Calculated properties

r2SCAN+rVV10 gives Nd-doped antipolar orthorhombic Pbca ZrO$_2$ with 6.25% Nd on the cation sites and 1.56% charge-compensating O vacancies on the O sites (on a (111) polar-phase template at +2% epitaxial strain, in its own energetically favored orientation, one Zr$_{30}$Nd$_2$O$_{63}$ quasirandom configuration) an ECN of Nd of 6.7, a mean bond distance of Nd to its bonded neighbours of 2.376 angstrom, an ECN of Zr of 6.6, a mean bond distance of Zr to its bonded neighbours of 2.158 angstrom, an ECN of O of 3.4 and a mean bond distance of O to its bonded neighbours of 2.163 angstrom.